First-principles data

When tetragonal URh2Ge2 (space group No. 129) is calculated with DFT-r2SCAN, the crystallographic density Dx is 11.00 g/cm^3, the formation energy with respect to competing phases is -26 meV atom⁻¹, the E_coh is 5.54 eV per atom and the total DOS at the Fermi energy is 0.72 per eV per atom.
We ran DFT-r2SCAN on rhombohedral K4MgTe3O12 (space group No. 166) and found that its crystallographic density Dx is 4.61 g/cm^3, its formation energy with respect to competing phases is 166 meV atom⁻¹, its E_coh is 3.75 eV per atom and its total DOS at the Fermi energy is 0.27 per eV per atom.